Calculated properties

K<sub>2</sub>LiSb [R3m, #160] was studied in HSE06 (remark: without LO-TO splitting), where its top optical phonon equals 249 cm-1.
In2Sn [C2/m] was studied in r2SCAN, where its energy of formation equals 0.08 eV/atom.
Within r2SCAN, CuNbZn [P-6m2, #187] (at the lattice parameters of NbIrZn) is found to have a lowest optical phonon at the zone centre (negative if imaginary) of 84.09 cm⁻¹, a resistivity from phonons at 300 K (in the basal plane) of 102.1 μΩ cm, a resistivity from phonons at 300 K (along c) of 27.55 μΩ cm, an electron-phonon coupling constant λ of 0.839 and an electrons' mean free path at 300 K of 2.320 nm.
Within SCAN+rVV10, In<sub>2</sub>P<sub>2</sub>Sr [P6<sub>3</sub>/mmc, #194] is found to have a computed band gap of 0.67 eV.
Within vdW-DF2, AgAuRb<sub>2</sub>Se<sub>2</sub> [P-6m2, #187] is found to have a computed band gap of 0.00 eV.
V5W3 [Cmmm] was studied in AM05, where its volume equals 13.9 Å³/atom.
Ga<sub>3</sub>NP<sub>2</sub> [I-4m2, #119] (ε_[001] = -1%, uniaxial) was studied in revPBE0, where its computed smallest direct gap equals 1.876 eV.
Ga<sub>2</sub>S<sub>2</sub>Te<sub>2</sub>Zn [C2, #5] was studied in PBEsol, where its energy of formation equals -0.50 eV/atom.
Within HISS, A15 SiV<sub>3</sub> is found to have a computed band gap of 0.00 eV. In the lab, it shows a band gap of 0 eV (a metal, no gap).
CuPt<sub>2</sub>Y [P4/mmm, #123] (at the lattice parameters of YPt<sub>2</sub>Pd) was studied in PET-OMat-S (machine-learned potential), where its lowest optical phonon at the zone centre (negative if imaginary) equals 66.77 cm⁻¹.
CaLi<sub>4</sub>P<sub>2</sub> [R-3m, #166] was studied in LDA, where its mean electron mass equals 0.43 m_e.
Al<sub>3</sub>CW<sub>8</sub> [P422, #89] was studied in PET-OMat-S (machine-learned potential), where its energy of formation equals 0.28 eV/atom.
OSc<sub>3</sub>Ta [Pm-3m, #221] was studied in WC, where its density of states within about 0.4 eV of the Fermi level equals 1.145 states/eV per atom.
Within MS1, Al<sub>2</sub>As<sub>2</sub>In<sub>2</sub>PSb [Pm, #6] is found to have a hole mass (harmonic mean over directions) of 0.170 m_e and an energy of mixing from In2Al2PAs3 and In2Al2PSb3 in the Pmm2 structure of 18.50 meV/atom.
AuCNiY<sub>2</sub> [P4/mmm, #123] was studied in PBEsol, where its energy of formation equals -0.59 eV/atom.
Br<sub>5</sub>Ca<sub>2</sub>CdI [Cm, #8] was studied in HSE06+D3(BJ), where its volume equals 31.2 Å³/atom.
Within PBEsol, Co<sub>2</sub>LaLuSi<sub>2</sub> [Imma, #74] (ε_[100] = -2.4%, uniaxial) is found to have a density of states within about 0.4 eV of the Fermi level of 0.571 states/eV per atom and an energy relative to the unstrained cell of 3.849 meV/atom.
S<sub>2</sub>Te [P-3m1, #164] ((0001)-plane biaxial strain: +1.5%) was studied in HSE06+D3(BJ), where its computed smallest direct gap equals 0.743 eV.
Cu<sub>2</sub>Ni<sub>2</sub>PdSc [Imm2, #44] was studied in HSEsol, where its volume equals 12.7 Å³/atom.
InRh<sub>2</sub>Y<sub>2</sub> [Immm, #71] was studied in HSE06, where its lowest optical phonon at the zone centre (negative if imaginary) equals 79.88 cm⁻¹.
TiSSe [P63mc] was studied in HSE06+D3(BJ) (remark: doubtful), where its computed band gap equals 0.26 eV.
LiO<sub>4</sub>ScZn<sub>2</sub> [I-42m, #121] (at the lattice parameters of LiZn<sub>2</sub>AlO<sub>4</sub>) was studied in r2SCAN+D3(BJ), where its lowest optical phonon at the zone centre (negative if imaginary) equals 147.4 cm⁻¹, its mean electronic relative permittivity equals 3.724, its long-wavelength refractive index (mean over directions) equals 1.930 and its birefringence (extraordinary less ordinary index) equals 0.010.
Within r2SCAN+D4, InGa3AlP5 [Imm2] is found to have a computed band gap of 1.69 eV.
Within PBEsol, Cs<sub>2</sub>FrO<sub>4</sub>Ta [I-42m, #121] is found to have a lowest optical phonon at the zone centre (negative if imaginary) of -44.38 cm⁻¹.